DFT results

CH3CH(CH3)OH adsorbed on Ru(0001) precovered with 1.3 cod per nm², 1.59 nm² cell, cod: 1,5-cyclooctadiene by optB88-vdW//rev-vdW-DF2 (remark: the same calculation in rev-vdW-DF2 missed its lab check on clean surfaces) → adsorption energy, with more negative values meaning stronger binding -0.80 eV